1. hydroxylated monoclinic HfO<sub>2</sub>(-111) surface (2.3 terminal OH/nm², 2.3 bridging OH/nm²), surface Hf atom (bonded to 6 O, and to N of the adsorbate; 1.5 Å below the adsorbate-free surface's top heavy atom; one of 2 alike) beside intact adsorbed Al(NMe2)3, coverage 0.76 per nm²: HSE06 ΔSCF on r2SCAN+rVV10 geometries (remark: its lab check passed, but had no case like this; its calibration, in a metal, may not carry over; less sure, as electrons probably drifted into a level that the hole pulls down; less sure for a transition metal in a compound) Hf 4f7/2 binding energy (referenced to the vacuum level of the adsorbate-free surface, calibrated to one measured line) 21.40 eV